compound, space group, system, functional, result
Pt2GeSi, Pmn21, "(100) surface, 5.5 Å film", optB88-vdW, work function φ 5.01 eV
Sn2ZnCdO6, R3, -, PBEsol, unit cell dimension a 5.415 angstrom; unit-cell parameter c 14.41 angstrom
Lu2S3, R-3c, "(0001) surface, 9.0 Å film", PET-OMat-S (machine-learned potential), surface energy γ 0.23 J/m2
Mg3SeTe2, C2/m, "Cl substituting for Se, 12.5% Cl", r2SCAN, computed largest energy gap near the Fermi level 1.055 eV; computed ε(lowest unoccupied) − ε(highest occupied) 0.000 eV